{"compound": "monoclinic ordered Ba1.5Sr0.5CdS3", "space_group": "Cm", "method": "PET-OMat-S (machine-learned potential)", "remark": "without LO-TO splitting", "highest optical phonon frequency at Γ [cm⁻¹]": 259}